{"compound": "cubic MgO", "space_group": "Fm3̄m", "system": "N_O-B_Mg complex, q = -2, C_4v", "method": "HSE06 at r²SCAN's lattice", "bond length r(B–N) in the defect centre [Å]": 1.328}